compound  case  functional  shortest interfacial O-Ir bond, adsorbate O to substrate Ir [Å]
Ir(acac)3 adsorbed on bare Ir(111)  coverage 0.63 per nm², intact  vdW-DF2  2.10